- underdense amorphous InGaZnO4 of density 5.24 g/cm³, In atom (neighbours O at 2.06, 2.06, 2.09 and 2.11 Å; nearest metal Zn at 3.24 Å; 5.4 Å from the defect) at an O vacancy (charge +1; the missing O was bonded to 1 In, 1 Ga and 2 Zn; nearest metals In at 1.9 Å, Zn at 2.3 Å, Zn at 2.4 Å, Ga at 2.7 Å and Zn at 3.6 Å): HSE06 on r2SCAN geometries (remark: not checked against measurements; a learned potential made the glass; this method's Ga and In couplings were 30 to 70% too small in two measured radicals; the isotropic part lacks core polarization; this form is never the stable one in HSE06) ¹¹⁵In Fermi contact hyperfine coupling 138 MHz, principal value of A(¹¹⁵In) with the smallest magnitude 135 MHz, principal ¹¹⁵In hyperfine coupling constant of intermediate magnitude 135 MHz, principal value of A(¹¹⁵In) with the largest magnitude 144 MHz